Relaxed structures from a DFT study of the reaction O-H* + GaCl3 → O-GaCl2* + HCl (first ligand exchange) on hydroxylated rutile SnO2(110), with 4.7 terminal OH and 4.7 bridging OH per nm²

They can include metastable forms and reference structures, such as a clean host or a free molecule. Learned potentials proposed many of the starting structures, and made any amorphous part.

A slab (Cl3GaH24O108Sn48), relaxed in r2SCAN+rVV10 with the first 90 atoms held:
184
Lattice="11.7086 0 0 4.0184 10.9974 0 0 0 30" pbc="T T F"
H 0.828 0.143 6.003
H 3.453 1.976 6.006
H 6.062 3.806 6
H 8.692 5.643 6.003
H 11.317 7.475 6.007
H 13.927 9.304 6.001
O 2.922 1.295 6.444
O 5.537 3.125 6.444
O 8.164 4.962 6.444
O 10.786 6.794 6.445
O 13.402 8.622 6.445
O 4.319 10.459 6.444
H 6.565 1.755 6.693
H 9.187 3.588 6.692
H 11.807 5.422 6.694
H 2.718 7.256 6.695
H 5.341 9.089 6.694
H 7.963 10.921 6.693
O 7.095 1.01 7.107
O 9.716 2.843 7.107
O 12.337 4.676 7.109
O 3.249 6.51 7.108
O 5.871 8.343 7.108
O 8.492 10.176 7.108
O 9.669 0.12 8.24
O 12.29 1.953 8.241
O 3.202 3.786 8.242
O 5.824 5.619 8.24
O 8.445 7.452 8.241
O 11.066 9.284 8.242
Sn 2.659 1.777 8.392
Sn 5.279 3.61 8.392
Sn 7.901 5.443 8.391
Sn 10.522 7.275 8.392
Sn 13.143 9.109 8.392
Sn 4.056 10.942 8.392
Sn 8.5 1.793 8.464
Sn 11.122 3.626 8.466
Sn 2.034 5.459 8.466
Sn 4.655 7.292 8.465
Sn 7.277 9.125 8.466
Sn 9.898 10.958 8.466
O 4.719 1.633 8.638
O 7.339 3.466 8.635
O 9.961 5.299 8.638
O 12.582 7.132 8.639
O 3.494 8.965 8.635
O 6.116 10.798 8.637
O 7.262 0.776 9.745
O 9.883 2.609 9.745
O 12.504 4.442 9.746
O 3.417 6.274 9.745
O 6.038 8.107 9.745
O 8.659 9.94 9.746
O 11.658 0.071 10.449
O 2.571 1.904 10.45
O 5.192 3.738 10.449
O 7.813 5.571 10.449
O 10.434 7.403 10.45
O 13.055 9.236 10.45
Sn 1.314 0.911 11.747
O 5.114 1.058 11.712
Sn 3.936 2.744 11.747
O 7.735 2.891 11.712
Sn 6.556 4.577 11.747
O 10.356 4.724 11.713
Sn 9.178 6.41 11.747
O 12.977 6.557 11.713
Sn 11.799 8.243 11.747
O 3.89 8.39 11.713
Sn 14.42 10.076 11.748
O 6.511 10.223 11.714
Sn 7.173 0.905 11.802
Sn 9.794 2.737 11.802
Sn 12.415 4.57 11.802
Sn 3.328 6.403 11.802
Sn 5.949 8.236 11.802
Sn 8.57 10.069 11.803
O 9.226 0.759 11.857
O 11.847 2.592 11.857
O 2.76 4.425 11.857
O 5.381 6.258 11.858
O 8.002 8.091 11.858
O 10.623 9.924 11.857
O 2.657 1.782 13.054
O 5.278 3.615 13.054
O 7.899 5.448 13.054
O 10.52 7.281 13.055
O 13.141 9.114 13.055
O 4.054 10.947 13.054
O 7.126 0.974 13.847
O 9.745 2.807 13.848
O 12.371 4.639 13.849
O 3.276 6.465 13.85
O 5.898 8.303 13.84
O 8.527 10.139 13.843
O 5.796 5.662 15.041
O 8.418 7.496 15.045
Sn 11.697 0.014 15.109
O 9.645 0.163 15.052
Sn 2.604 1.85 15.105
O 12.26 1.99 15.053
Sn 5.231 3.683 15.099
O 3.177 3.831 15.063
Sn 7.851 5.514 15.099
Sn 4.618 7.338 15.14
Sn 10.474 7.35 15.098
Sn 7.243 9.176 15.133
Sn 13.097 9.185 15.108
O 11.042 9.332 15.057
Sn 5.846 0.016 15.152
O 4.664 1.698 15.186
Sn 8.468 1.844 15.156
O 7.289 3.529 15.183
Sn 11.089 3.678 15.155
O 9.909 5.363 15.184
Sn 13.71 5.514 15.169
O 12.534 7.2 15.184
O 3.446 9.026 15.187
O 6.064 10.858 15.183
O 12.456 4.513 16.447
O 5.973 8.194 16.431
O 8.587 10.028 16.439
O 7.205 0.853 16.452
O 9.832 2.677 16.451
O 3.367 6.384 16.469
O 10.396 7.473 17.146
O 11.624 0.101 17.178
O 2.516 1.94 17.162
O 5.152 3.805 17.154
O 7.756 5.637 17.151
O 13.048 9.298 17.173
O 10.311 4.785 18.226
O 12.933 6.617 18.233
O 5.055 1.109 18.256
O 7.687 2.951 18.27
O 6.442 10.259 18.349
Sn 3.9 2.788 18.418
Sn 6.53 4.616 18.445
Sn 9.159 6.444 18.418
Sn 11.777 8.284 18.433
O 3.904 8.47 18.435
Sn 1.26 0.954 18.47
Sn 7.111 0.972 18.511
Sn 9.746 2.811 18.509
Sn 12.367 4.645 18.506
Sn 3.279 6.471 18.538
Sn 5.931 8.273 18.466
Sn 8.525 10.132 18.486
Sn 14.393 10.134 18.49
O 11.826 2.647 18.627
O 2.738 4.458 18.631
O 7.99 8.121 18.573
O 10.593 9.95 18.636
O 9.174 0.805 18.667
O 5.363 6.298 18.655
O 11.685 0.028 19.831
O 2.697 1.742 19.779
O 5.295 3.573 19.786
O 7.935 5.418 19.784
O 10.548 7.238 19.782
O 13.173 9.052 19.806
H 5.795 2.828 20.23
H 8.464 4.686 20.224
H 11.075 6.497 20.21
H 13.697 8.298 20.228
H 3.18 1.021 20.252
O 6.632 1.327 20.437
O 9.548 3.382 20.431
O 12.138 5.161 20.442
O 2.947 6.908 20.468
O 8.119 10.391 20.463
O 6.187 8.458 20.583
H 6.912 9.119 20.755
H 11.714 4.447 20.941
H 2.375 6.232 20.866
H 7.389 1.231 21.032
H 8.925 10.574 20.966
H 9.375 2.665 21.059
H 5.433 8.686 21.182
Ga 11.395 0.345 21.662
Cl 9.272 0.619 22.131
Cl 0.772 2.097 22.26
Cl 4.288 9.499 22.673

A slab (Cl3GaH24O108Sn48), relaxed in r2SCAN+rVV10 with the first 90 atoms held:
184
Lattice="11.7086 0 0 4.0184 10.9974 0 0 0 30" pbc="T T F"
H 0.828 0.143 6.003
H 3.453 1.976 6.006
H 6.062 3.806 6
H 8.692 5.643 6.003
H 11.317 7.475 6.007
H 13.927 9.304 6.001
O 2.922 1.295 6.444
O 5.537 3.125 6.444
O 8.164 4.962 6.444
O 10.786 6.794 6.445
O 13.402 8.622 6.445
O 4.319 10.459 6.444
H 6.565 1.755 6.693
H 9.187 3.588 6.692
H 11.807 5.422 6.694
H 2.718 7.256 6.695
H 5.341 9.089 6.694
H 7.963 10.921 6.693
O 7.095 1.01 7.107
O 9.716 2.843 7.107
O 12.337 4.676 7.109
O 3.249 6.51 7.108
O 5.871 8.343 7.108
O 8.492 10.176 7.108
O 9.669 0.12 8.24
O 12.29 1.953 8.241
O 3.202 3.786 8.242
O 5.824 5.619 8.24
O 8.445 7.452 8.241
O 11.066 9.284 8.242
Sn 2.659 1.777 8.392
Sn 5.279 3.61 8.392
Sn 7.901 5.443 8.391
Sn 10.522 7.275 8.392
Sn 13.143 9.109 8.392
Sn 4.056 10.942 8.392
Sn 8.5 1.793 8.464
Sn 11.122 3.626 8.466
Sn 2.034 5.459 8.466
Sn 4.655 7.292 8.465
Sn 7.277 9.125 8.466
Sn 9.898 10.958 8.466
O 4.719 1.633 8.638
O 7.339 3.466 8.635
O 9.961 5.299 8.638
O 12.582 7.132 8.639
O 3.494 8.965 8.635
O 6.116 10.798 8.637
O 7.262 0.776 9.745
O 9.883 2.609 9.745
O 12.504 4.442 9.746
O 3.417 6.274 9.745
O 6.038 8.107 9.745
O 8.659 9.94 9.746
O 11.658 0.071 10.449
O 2.571 1.904 10.45
O 5.192 3.738 10.449
O 7.813 5.571 10.449
O 10.434 7.403 10.45
O 13.055 9.236 10.45
Sn 1.314 0.911 11.747
O 5.114 1.058 11.712
Sn 3.936 2.744 11.747
O 7.735 2.891 11.712
Sn 6.556 4.577 11.747
O 10.356 4.724 11.713
Sn 9.178 6.41 11.747
O 12.977 6.557 11.713
Sn 11.799 8.243 11.747
O 3.89 8.39 11.713
Sn 14.42 10.076 11.748
O 6.511 10.223 11.714
Sn 7.173 0.905 11.802
Sn 9.794 2.737 11.802
Sn 12.415 4.57 11.802
Sn 3.328 6.403 11.802
Sn 5.949 8.236 11.802
Sn 8.57 10.069 11.803
O 9.226 0.759 11.857
O 11.847 2.592 11.857
O 2.76 4.425 11.857
O 5.381 6.258 11.858
O 8.002 8.091 11.858
O 10.623 9.924 11.857
O 2.657 1.782 13.054
O 5.278 3.615 13.054
O 7.899 5.448 13.054
O 10.52 7.281 13.055
O 13.141 9.114 13.055
O 4.054 10.947 13.054
O 7.122 0.969 13.848
O 9.748 2.806 13.846
O 12.365 4.636 13.846
O 3.279 6.475 13.845
O 5.901 8.307 13.846
O 8.524 10.139 13.851
O 3.174 3.829 15.05
O 5.798 5.666 15.049
O 8.418 7.496 15.043
Sn 11.698 0.017 15.107
O 9.647 0.161 15.057
Sn 8.467 1.844 15.15
Sn 2.609 1.85 15.102
O 12.265 1.995 15.055
Sn 5.229 3.684 15.096
Sn 7.853 5.517 15.1
Sn 13.705 5.511 15.145
Sn 4.624 7.346 15.148
Sn 10.47 7.349 15.102
Sn 7.245 9.176 15.149
Sn 13.092 9.182 15.099
O 11.036 9.328 15.058
Sn 5.841 0.012 15.167
O 4.665 1.696 15.176
O 7.289 3.532 15.186
Sn 11.088 3.677 15.16
O 9.911 5.362 15.181
O 12.528 7.197 15.182
O 3.445 9.029 15.189
O 6.065 10.861 15.195
O 7.213 0.85 16.443
O 9.835 2.677 16.447
O 3.353 6.367 16.437
O 12.452 4.53 16.452
O 5.982 8.204 16.452
O 8.582 10.018 16.469
O 5.143 3.8 17.143
O 11.638 0.116 17.176
O 2.531 1.947 17.163
O 7.771 5.654 17.154
O 10.382 7.468 17.159
O 13.024 9.283 17.158
O 5.063 1.119 18.21
O 7.696 2.951 18.242
O 10.303 4.781 18.256
O 12.943 6.622 18.291
O 3.861 8.458 18.313
Sn 3.914 2.787 18.434
Sn 6.534 4.612 18.417
Sn 11.766 8.286 18.437
Sn 14.384 10.121 18.438
O 6.443 10.253 18.436
Sn 1.288 0.967 18.458
Sn 7.119 0.979 18.5
Sn 9.751 2.799 18.507
Sn 12.362 4.645 18.516
Sn 3.282 6.457 18.481
Sn 9.15 6.452 18.453
Sn 5.912 8.273 18.507
Sn 8.532 10.144 18.535
O 9.188 0.793 18.633
O 11.831 2.644 18.632
O 5.352 6.274 18.561
O 10.612 9.96 18.624
O 2.737 4.462 18.651
O 7.974 8.133 18.692
O 11.677 0.045 19.778
O 2.689 1.766 19.802
O 5.32 3.574 19.778
O 7.919 5.404 19.787
O 10.563 7.237 19.793
O 13.168 9.085 19.801
H 5.859 2.824 20.191
H 8.442 4.668 20.222
H 11.093 6.49 20.216
H 13.685 8.364 20.245
H 3.199 1.054 20.278
O 6.83 1.469 20.434
O 9.501 3.287 20.449
O 3.151 6.976 20.443
O 8.445 10.748 20.447
O 12.083 5.125 20.454
O 5.523 8.219 20.547
H 4.677 7.696 20.644
H 4.322 10.736 20.646
H 6.209 0.822 20.813
H 9.012 2.6 20.924
H 11.551 4.447 20.896
H 2.858 6.275 21.038
H 8.382 10.032 21.102
Ga 6.09 8.624 22.306
Cl 8.22 8.281 22.411
Cl 5.564 10.746 22.45
Cl 4.876 7.353 23.525

A slab (Cl3GaH24O108Sn48), relaxed in r2SCAN+rVV10 with the first 90 atoms held:
184
Lattice="11.7086 0 0 4.0184 10.9974 0 0 0 30" pbc="T T F"
H 0.828 0.143 6.003
H 3.453 1.976 6.006
H 6.062 3.806 6
H 8.692 5.643 6.003
H 11.317 7.475 6.007
H 13.927 9.304 6.001
O 2.922 1.295 6.444
O 5.537 3.125 6.444
O 8.164 4.962 6.444
O 10.786 6.794 6.445
O 13.402 8.622 6.445
O 4.319 10.459 6.444
H 6.565 1.755 6.693
H 9.187 3.588 6.692
H 11.807 5.422 6.694
H 2.718 7.256 6.695
H 5.341 9.089 6.694
H 7.963 10.921 6.693
O 7.095 1.01 7.107
O 9.716 2.843 7.107
O 12.337 4.676 7.109
O 3.249 6.51 7.108
O 5.871 8.343 7.108
O 8.492 10.176 7.108
O 9.669 0.12 8.24
O 12.29 1.953 8.241
O 3.202 3.786 8.242
O 5.824 5.619 8.24
O 8.445 7.452 8.241
O 11.066 9.284 8.242
Sn 2.659 1.777 8.392
Sn 5.279 3.61 8.392
Sn 7.901 5.443 8.391
Sn 10.522 7.275 8.392
Sn 13.143 9.109 8.392
Sn 4.056 10.942 8.392
Sn 8.5 1.793 8.464
Sn 11.122 3.626 8.466
Sn 2.034 5.459 8.466
Sn 4.655 7.292 8.465
Sn 7.277 9.125 8.466
Sn 9.898 10.958 8.466
O 4.719 1.633 8.638
O 7.339 3.466 8.635
O 9.961 5.299 8.638
O 12.582 7.132 8.639
O 3.494 8.965 8.635
O 6.116 10.798 8.637
O 7.262 0.776 9.745
O 9.883 2.609 9.745
O 12.504 4.442 9.746
O 3.417 6.274 9.745
O 6.038 8.107 9.745
O 8.659 9.94 9.746
O 11.658 0.071 10.449
O 2.571 1.904 10.45
O 5.192 3.738 10.449
O 7.813 5.571 10.449
O 10.434 7.403 10.45
O 13.055 9.236 10.45
Sn 1.314 0.911 11.747
O 5.114 1.058 11.712
Sn 3.936 2.744 11.747
O 7.735 2.891 11.712
Sn 6.556 4.577 11.747
O 10.356 4.724 11.713
Sn 9.178 6.41 11.747
O 12.977 6.557 11.713
Sn 11.799 8.243 11.747
O 3.89 8.39 11.713
Sn 14.42 10.076 11.748
O 6.511 10.223 11.714
Sn 7.173 0.905 11.802
Sn 9.794 2.737 11.802
Sn 12.415 4.57 11.802
Sn 3.328 6.403 11.802
Sn 5.949 8.236 11.802
Sn 8.57 10.069 11.803
O 9.226 0.759 11.857
O 11.847 2.592 11.857
O 2.76 4.425 11.857
O 5.381 6.258 11.858
O 8.002 8.091 11.858
O 10.623 9.924 11.857
O 2.657 1.782 13.054
O 5.278 3.615 13.054
O 7.899 5.448 13.054
O 10.52 7.281 13.055
O 13.141 9.114 13.055
O 4.054 10.947 13.054
O 9.744 2.806 13.847
O 12.366 4.64 13.847
O 3.275 6.468 13.843
O 5.903 8.308 13.84
O 7.123 0.969 13.851
O 8.531 10.14 13.85
O 5.795 5.663 15.044
O 8.419 7.498 15.039
Sn 11.698 0.017 15.107
O 9.647 0.165 15.054
Sn 2.607 1.849 15.109
O 12.266 1.994 15.051
Sn 5.228 3.68 15.098
O 3.172 3.828 15.054
Sn 7.851 5.517 15.099
Sn 4.622 7.342 15.131
Sn 10.472 7.348 15.099
Sn 7.249 9.18 15.139
Sn 13.096 9.185 15.105
O 11.039 9.327 15.064
Sn 5.844 0.012 15.172
O 4.662 1.694 15.185
Sn 8.464 1.844 15.16
O 7.288 3.533 15.181
Sn 11.089 3.677 15.151
O 9.91 5.363 15.186
Sn 13.705 5.511 15.153
O 12.53 7.198 15.188
O 3.449 9.028 15.183
O 6.066 10.859 15.189
O 9.847 2.677 16.444
O 3.359 6.374 16.439
O 5.984 8.192 16.427
O 7.205 0.851 16.456
O 12.451 4.523 16.453
O 8.579 10.021 16.47
O 5.136 3.791 17.144
O 11.638 0.119 17.174
O 2.522 1.94 17.177
O 7.765 5.659 17.151
O 10.379 7.467 17.156
O 13.042 9.296 17.161
O 7.705 2.966 18.187
O 5.062 1.111 18.267
O 10.316 4.789 18.276
O 12.946 6.631 18.265
O 3.874 8.469 18.343
Sn 3.907 2.781 18.448
Sn 6.529 4.603 18.413
Sn 9.148 6.446 18.445
Sn 11.767 8.295 18.418
O 6.427 10.235 18.398
Sn 1.272 0.956 18.48
Sn 7.115 0.983 18.524
Sn 9.742 2.806 18.498
Sn 12.373 4.65 18.513
Sn 3.281 6.469 18.485
Sn 5.915 8.266 18.458
Sn 8.527 10.135 18.539
Sn 14.397 10.144 18.467
O 9.186 0.799 18.622
O 2.744 4.465 18.641
O 5.355 6.28 18.568
O 10.602 9.961 18.628
O 11.821 2.655 18.667
O 7.967 8.12 18.688
O 11.705 0.025 19.826
O 2.688 1.741 19.812
O 5.32 3.568 19.778
O 7.913 5.404 19.786
O 10.551 7.251 19.789
O 13.156 9.076 19.776
H 5.864 2.806 20.192
H 8.415 4.658 20.225
H 11.079 6.524 20.231
H 3.205 1.01 20.266
H 13.662 8.389 20.271
O 6.817 1.513 20.435
O 9.266 3.169 20.428
O 12.199 5.215 20.441
O 8.28 10.667 20.448
O 3.192 6.945 20.465
O 5.631 8.083 20.579
H 4.76 7.615 20.734
H 7.657 1.84 20.798
H 12.037 4.469 21.035
H 2.754 6.255 20.982
H 10.001 3.077 21.055
H 8.174 9.971 21.102
H 5.655 8.874 21.173
Ga 11.586 0.372 21.666
Cl 11.892 2.484 22.16
Cl 13.713 10.697 22.395
Cl 5.619 10.337 22.559

A slab (Cl3GaH24O108Sn48), relaxed in r2SCAN+rVV10 with the first 90 atoms held:
184
Lattice="11.7086 0 0 4.0184 10.9974 0 0 0 30" pbc="T T F"
H 0.828 0.143 6.003
H 3.453 1.976 6.006
H 6.062 3.806 6
H 8.692 5.643 6.003
H 11.317 7.475 6.007
H 13.927 9.304 6.001
O 2.922 1.295 6.444
O 5.537 3.125 6.444
O 8.164 4.962 6.444
O 10.786 6.794 6.445
O 13.402 8.622 6.445
O 4.319 10.459 6.444
H 6.565 1.755 6.693
H 9.187 3.588 6.692
H 11.807 5.422 6.694
H 2.718 7.256 6.695
H 5.341 9.089 6.694
H 7.963 10.921 6.693
O 7.095 1.01 7.107
O 9.716 2.843 7.107
O 12.337 4.676 7.109
O 3.249 6.51 7.108
O 5.871 8.343 7.108
O 8.492 10.176 7.108
O 9.669 0.12 8.24
O 12.29 1.953 8.241
O 3.202 3.786 8.242
O 5.824 5.618 8.24
O 8.445 7.452 8.241
O 11.066 9.284 8.242
Sn 2.659 1.777 8.392
Sn 5.279 3.61 8.392
Sn 7.901 5.443 8.391
Sn 10.522 7.275 8.392
Sn 13.143 9.109 8.392
Sn 4.056 10.942 8.392
Sn 8.5 1.793 8.464
Sn 11.122 3.626 8.466
Sn 2.034 5.459 8.466
Sn 4.655 7.292 8.465
Sn 7.277 9.125 8.466
Sn 9.898 10.958 8.466
O 4.719 1.633 8.638
O 7.339 3.466 8.635
O 9.961 5.299 8.638
O 12.582 7.132 8.638
O 3.494 8.965 8.635
O 6.116 10.798 8.637
O 7.262 0.776 9.745
O 9.883 2.609 9.745
O 12.504 4.442 9.746
O 3.417 6.274 9.746
O 6.038 8.107 9.745
O 8.659 9.94 9.746
O 11.658 0.071 10.449
O 2.571 1.904 10.45
O 5.192 3.738 10.449
O 7.813 5.57 10.449
O 10.434 7.403 10.45
O 13.056 9.236 10.45
Sn 1.314 0.911 11.747
O 5.114 1.058 11.712
Sn 3.936 2.744 11.747
O 7.735 2.891 11.712
Sn 6.556 4.577 11.747
O 10.356 4.724 11.713
Sn 9.178 6.41 11.747
O 12.977 6.557 11.713
Sn 11.799 8.243 11.747
O 3.89 8.39 11.713
Sn 14.42 10.076 11.748
O 6.511 10.223 11.714
Sn 7.173 0.904 11.802
Sn 9.794 2.737 11.802
Sn 12.415 4.57 11.802
Sn 3.328 6.403 11.802
Sn 5.949 8.236 11.802
Sn 8.57 10.069 11.802
O 9.226 0.759 11.857
O 11.847 2.592 11.857
O 2.76 4.425 11.858
O 5.381 6.258 11.858
O 8.002 8.091 11.858
O 10.623 9.924 11.857
O 2.657 1.782 13.054
O 5.278 3.615 13.054
O 7.899 5.448 13.054
O 10.52 7.28 13.054
O 13.141 9.114 13.054
O 4.054 10.947 13.054
O 7.125 0.967 13.848
O 9.751 2.803 13.846
O 12.371 4.635 13.849
O 3.279 6.465 13.847
O 5.901 8.299 13.842
O 8.532 10.136 13.847
O 8.421 7.497 15.042
Sn 11.7 0.014 15.106
O 9.648 0.159 15.064
Sn 2.607 1.846 15.105
O 12.264 1.993 15.058
Sn 5.23 3.679 15.094
O 3.173 3.826 15.061
Sn 7.856 5.515 15.096
O 5.798 5.662 15.052
Sn 4.62 7.338 15.147
Sn 10.474 7.347 15.101
Sn 7.247 9.176 15.133
Sn 13.099 9.179 15.11
O 11.042 9.327 15.07
Sn 5.842 0.009 15.164
O 4.664 1.692 15.177
Sn 8.469 1.843 15.151
O 7.29 3.529 15.177
Sn 11.092 3.679 15.159
O 9.913 5.363 15.174
Sn 13.708 5.511 15.16
O 12.53 7.197 15.186
O 3.449 9.026 15.182
O 6.067 10.858 15.179
O 7.21 0.845 16.443
O 9.836 2.681 16.444
O 5.977 8.217 16.434
O 12.446 4.539 16.459
O 3.347 6.382 16.455
O 8.573 10.022 16.464
O 5.146 3.78 17.137
O 7.789 5.644 17.143
O 11.653 0.099 17.174
O 2.525 1.92 17.168
O 10.392 7.461 17.159
O 13.057 9.27 17.177
O 5.053 1.107 18.246
O 7.683 2.945 18.217
O 10.309 4.784 18.258
O 12.96 6.638 18.331
Sn 3.905 2.784 18.423
Sn 6.537 4.608 18.401
Sn 9.155 6.445 18.45
Sn 11.767 8.289 18.435
O 3.871 8.461 18.383
Sn 1.271 0.96 18.48
Sn 7.118 0.977 18.496
Sn 9.743 2.81 18.502
Sn 12.367 4.648 18.527
O 5.377 6.276 18.487
Sn 3.289 6.461 18.52
Sn 5.917 8.258 18.47
Sn 8.524 10.135 18.528
Sn 14.408 10.142 18.468
O 6.434 10.234 18.463
O 9.188 0.808 18.624
O 11.824 2.649 18.633
O 2.731 4.45 18.622
O 10.595 9.959 18.63
O 7.978 8.126 18.679
O 11.706 0.033 19.826
O 2.701 1.748 19.802
O 5.31 3.584 19.769
O 7.919 5.395 19.777
O 10.557 7.244 19.799
O 13.149 9.114 19.767
H 5.843 2.84 20.189
H 8.441 4.637 20.196
H 11.092 6.493 20.218
H 3.224 1.033 20.257
O 6.834 1.465 20.433
O 9.417 3.289 20.431
O 12.102 5.167 20.45
O 3.452 6.707 20.504
O 8.403 10.673 20.479
O 5.683 7.984 20.568
H 12.975 9.534 20.631
H 4.841 7.416 20.705
H 6.247 0.81 20.843
H 8.925 2.595 20.894
H 11.713 4.439 20.96
H 3.046 6.007 21.027
H 8.098 9.983 21.078
H 5.593 8.761 21.171
Ga 11.574 0.418 21.656
Cl 12.14 2.419 22.195
Cl 13.539 10.949 22.22
Cl 5.354 10.11 22.643

A slab (Cl2GaH23O108Sn48), relaxed in r2SCAN+rVV10 with the first 90 atoms held:
182
Lattice="11.7086 0 0 4.0184 10.9974 0 0 0 30" pbc="T T F"
H 0.828 0.143 6.003
H 3.453 1.976 6.006
H 6.062 3.806 6
H 8.692 5.643 6.003
H 11.317 7.475 6.007
H 13.927 9.304 6.001
O 2.922 1.295 6.444
O 5.537 3.125 6.444
O 8.164 4.962 6.444
O 10.786 6.794 6.445
O 13.402 8.622 6.445
O 4.319 10.459 6.444
H 6.565 1.755 6.693
H 9.187 3.588 6.692
H 11.807 5.422 6.694
H 2.718 7.256 6.695
H 5.341 9.089 6.694
H 7.963 10.921 6.693
O 7.095 1.01 7.107
O 9.716 2.843 7.107
O 12.337 4.676 7.109
O 3.249 6.51 7.108
O 5.871 8.343 7.108
O 8.492 10.176 7.108
O 9.669 0.12 8.24
O 12.29 1.953 8.241
O 3.202 3.786 8.242
O 5.824 5.619 8.24
O 8.445 7.452 8.241
O 11.066 9.284 8.242
Sn 2.659 1.777 8.392
Sn 5.279 3.61 8.392
Sn 7.901 5.443 8.391
Sn 10.522 7.275 8.392
Sn 13.143 9.109 8.392
Sn 4.056 10.942 8.392
Sn 8.5 1.793 8.464
Sn 11.122 3.626 8.466
Sn 2.034 5.459 8.466
Sn 4.655 7.292 8.465
Sn 7.277 9.125 8.466
Sn 9.898 10.958 8.466
O 4.719 1.633 8.638
O 7.339 3.466 8.635
O 9.961 5.299 8.638
O 12.582 7.132 8.639
O 3.494 8.965 8.635
O 6.116 10.798 8.637
O 7.262 0.776 9.745
O 9.883 2.609 9.745
O 12.504 4.442 9.746
O 3.417 6.274 9.745
O 6.038 8.107 9.745
O 8.659 9.94 9.746
O 11.658 0.071 10.449
O 2.571 1.904 10.45
O 5.192 3.738 10.449
O 7.813 5.571 10.449
O 10.434 7.403 10.45
O 13.055 9.236 10.45
Sn 1.314 0.911 11.747
O 5.114 1.058 11.712
Sn 3.936 2.744 11.747
O 7.735 2.891 11.712
Sn 6.556 4.577 11.747
O 10.356 4.724 11.713
Sn 9.178 6.41 11.747
O 12.977 6.557 11.713
Sn 11.799 8.243 11.747
O 3.89 8.39 11.713
Sn 14.42 10.076 11.748
O 6.511 10.223 11.714
Sn 7.173 0.905 11.802
Sn 9.794 2.737 11.802
Sn 12.415 4.57 11.802
Sn 3.328 6.403 11.802
Sn 5.949 8.236 11.802
Sn 8.57 10.069 11.803
O 9.226 0.759 11.857
O 11.847 2.592 11.857
O 2.76 4.425 11.857
O 5.381 6.258 11.858
O 8.002 8.091 11.858
O 10.623 9.924 11.857
O 2.657 1.782 13.054
O 5.278 3.615 13.054
O 7.899 5.448 13.054
O 10.52 7.281 13.055
O 13.141 9.114 13.055
O 4.054 10.947 13.054
O 7.122 0.97 13.848
O 9.746 2.808 13.846
O 12.366 4.64 13.848
O 3.279 6.47 13.847
O 5.901 8.304 13.846
O 8.527 10.139 13.85
O 12.264 1.996 15.046
O 5.798 5.667 15.047
O 8.418 7.496 15.043
Sn 11.698 0.018 15.103
O 9.646 0.164 15.051
Sn 2.606 1.847 15.105
Sn 5.229 3.685 15.096
O 3.173 3.826 15.056
Sn 7.852 5.516 15.1
Sn 10.471 7.348 15.1
Sn 7.245 9.176 15.144
Sn 13.094 9.184 15.102
O 11.037 9.328 15.059
Sn 5.842 0.012 15.167
O 4.665 1.697 15.187
Sn 8.467 1.845 15.15
O 7.288 3.532 15.184
Sn 11.088 3.678 15.156
O 9.91 5.363 15.182
Sn 13.707 5.51 15.154
O 12.53 7.197 15.191
Sn 4.622 7.345 15.15
O 3.446 9.029 15.182
O 6.065 10.858 15.185
O 7.212 0.854 16.445
O 9.834 2.682 16.447
O 3.363 6.359 16.447
O 12.449 4.526 16.454
O 5.981 8.207 16.452
O 8.581 10.017 16.465
O 5.145 3.812 17.146
O 11.64 0.121 17.163
O 2.519 1.932 17.166
O 7.769 5.648 17.154
O 10.377 7.466 17.156
O 13.034 9.292 17.158
O 5.063 1.114 18.234
O 7.69 2.952 18.248
O 10.306 4.783 18.261
O 12.941 6.62 18.296
O 3.848 8.449 18.299
Sn 3.91 2.784 18.417
Sn 6.534 4.616 18.428
Sn 9.146 6.451 18.447
Sn 11.77 8.284 18.421
Sn 14.397 10.136 18.445
O 6.456 10.259 18.439
Sn 1.269 0.957 18.477
Sn 7.124 0.974 18.503
Sn 9.745 2.806 18.507
Sn 12.366 4.639 18.517
Sn 3.285 6.456 18.499
Sn 5.897 8.291 18.501
Sn 8.539 10.133 18.529
O 9.197 0.804 18.633
O 2.734 4.454 18.628
O 5.375 6.296 18.619
O 10.614 9.958 18.6
O 11.82 2.638 18.65
O 7.961 8.124 18.701
O 2.68 1.794 19.793
O 5.312 3.572 19.778
O 7.93 5.398 19.796
O 10.554 7.243 19.79
O 13.127 9.123 19.778
O 4.058 10.926 19.802
H 5.846 2.824 20.193
H 8.459 4.652 20.212
H 11.084 6.499 20.21
H 3.172 1.111 20.311
O 6.85 1.458 20.441
H 13.601 8.491 20.361
O 9.485 3.289 20.453
O 12.097 5.118 20.458
O 3.202 6.864 20.464
O 8.491 10.668 20.461
O 5.484 8.455 20.577
H 6.269 0.792 20.844
H 4.854 7.717 20.765
H 8.974 2.605 20.909
H 11.565 4.439 20.898
H 2.759 6.175 20.974
H 8.113 10.021 21.068
Ga 4.645 10.004 21.323
Cl 2.066 0.123 22.449
Cl 14.69 9.385 22.524
